Computed values

tetragonal BaTe2 (101)/tetragonal BiOF (001) junction by r2SCAN+rVV10 -> interface separation energy 0.496 J/m^2, closest atomic contact across the interface 2.54 Å, interface dipole Δ -0.0839 eV